{"formula": "two-atom system of uncharged Sc and Fe in free space", "case": "lowest electronic state found, head-on collision, by centre-of-mass energy", "xc": "scalar-relativistic Hartree-Fock", "remark": "not checked against measurements", "closest-approach distance at 10 eV [Å]": 1.508, "closest-approach distance at 30 eV [Å]": 1.171, "closest-approach distance at 100 eV [Å]": 0.897, "closest-approach distance at 300 eV [Å]": 0.694, "closest-approach distance at 1000 eV [Å]": 0.505, "closest-approach distance at 3000 eV [Å]": 0.3371}
{"formula": "an isolated pair of neutral Be and Ca atoms", "case": "lowest electronic state found, head-on collision, by centre-of-mass energy", "xc": "scalar-relativistic CCSD(T)", "remark": "not checked against measurements; less sure, as one determinant describes the pair poorly", "closest-approach distance at 1 eV [Å]": 2.404, "closest-approach distance at 3 eV [Å]": 1.943, "closest-approach distance at 10 eV [Å]": 1.332}
{"formula": "two-atom system of uncharged O and Lu in free space", "case": "lowest electronic state found, head-on collision, by centre-of-mass energy", "xc": "scalar-relativistic LDA", "remark": "not checked against measurements", "closest-approach distance at 1 eV [Å]": 1.307, "closest-approach distance at 3 eV [Å]": 1.275, "closest-approach distance at 10 eV [Å]": 1.189, "closest-approach distance at 30 eV [Å]": 1.047, "closest-approach distance at 100 eV [Å]": 0.852, "closest-approach distance at 300 eV [Å]": 0.667}
{"formula": "an isolated pair of neutral P and Tc atoms", "case": "lowest electronic state found, head-on collision, by centre-of-mass energy", "xc": "scalar-relativistic ωB97M-V", "remark": "not checked against measurements", "closest-approach distance at 1 eV [Å]": 1.643, "closest-approach distance at 3 eV [Å]": 1.580, "closest-approach distance at 10 eV [Å]": 1.442, "closest-approach distance at 30 eV [Å]": 1.252, "closest-approach distance at 100 eV [Å]": 1.006, "closest-approach distance at 300 eV [Å]": 0.773}
{"formula": "two-atom system of uncharged As and Hf in free space", "case": "lowest electronic state found, head-on collision, by centre-of-mass energy", "xc": "scalar-relativistic LDA", "remark": "not checked against measurements", "closest-approach distance at 300 eV [Å]": 0.892, "closest-approach distance at 1000 eV [Å]": 0.665, "closest-approach distance at 3000 eV [Å]": 0.4894}
{"formula": "two-atom system of uncharged B and Zn in free space", "case": "lowest electronic state found, head-on collision, by centre-of-mass energy", "xc": "scalar-relativistic Hartree-Fock", "remark": "not checked against measurements", "closest-approach distance at 1000 eV [Å]": 0.327, "closest-approach distance at 3000 eV [Å]": 0.2006}
{"formula": "two-atom system of uncharged O and Pd in free space", "case": "lowest electronic state found, head-on collision, by centre-of-mass energy", "xc": "scalar-relativistic CCSD(T)", "remark": "not checked against measurements", "closest-approach distance at 1000 eV [Å]": 0.4508}
{"formula": "two-atom system of uncharged Cl and Au in free space", "case": "lowest electronic state found, head-on collision, by centre-of-mass energy", "xc": "scalar-relativistic MP2", "remark": "not checked against measurements; less sure, as one determinant describes the pair poorly", "closest-approach distance at 1000 eV [Å]": 0.609}